{"formula": "amorphous Al2O3 with 7.2 OH/nm²", "case": "reaction O-H* + MoOCl4 → O-MoOCl3* + HCl at a full inhibitor layer of acetylacetone (enol) (bound by Hacac + OH* → C5H7O2* + H2O; 3.6 per nm²), lateral cell area 1.11 nm², under 10 Pa of gas", "xc": "transition-state theory on rev-vdW-DF2//r2SCAN+rVV10", "remark": "not checked against measurements; a product has no bond to the surface, and might desorb; from a constrained structure, not a true saddle; one patch of a glass that a learned potential made; the adsorbed precursor is ionized, so this holds only at about one per cell; the slab has a lower form; with estimated vibrations", "log10(r_net / s⁻¹) per site at 250 °C, competing reactions neglected": -13.3, "log10(r_net / s⁻¹) per site at 400 °C, competing reactions neglected": -10.4, "log10(r_net / s⁻¹) per site at 550 °C, competing reactions neglected": -8.6}
{"formula": "HCO⁻ + CH2 channel of dissociative attachment to CH2CHO in the gas phase", "case": "parent molecule: vinoxy radical", "xc": "ωB97M-V//ωB97X-D3(BJ)", "remark": "not checked against measurements", "minimum energy thermochemically required for the reaction at 0 K [eV]": 3.93}
{"formula": "Pt(111) under 1.5% of biaxial compression", "xc": "r2SCAN+rVV10", "remark": "the program warned about an electronic state", "E_vac − E_F [eV]": 5.85}
{"formula": "NH2-terminated α-cristobalite SiO2(101) (4.9 NH2/nm²)", "case": "reaction BuSH → SBu* + H* (by S-H scission, opening one of the surface's Si-O bonds; BuSH = butanethiol), lateral cell area 1.63 nm², under 10 Pa of gas", "xc": "transition-state theory on rev-vdW-DF2//r2SCAN+rVV10", "remark": "this method missed its lab check on sticking probabilities; the slab has a lower form; the surface is metastable, as it has a lower form; with estimated vibrations", "lg(k/s⁻¹) for the reaction starting from the adsorbed state, 250 °C": -8.0}